formula	space group	theory	result
VMo2	P21/m, No. 11	DFT (PBEsol)	electronic density of states near the Fermi level (within about 0.2 eV) 0.610 states/eV per atom; energy per atom referenced to the I4/mmm structure 35.39 meV atom⁻¹
Mn4FePtCo4	P4mm, No. 99	DFT (PBEsol)	electronic density of states near the Fermi level (within about 0.2 eV) 1.000 states/eV per atom; spin polarization near the Fermi level 54.21 %; Hill-averaged shear modulus GH 97.32 GPa; Young's modulus E in the Hill approximation 254.2 GPa; c11 299.6 GPa; c12 162.9 GPa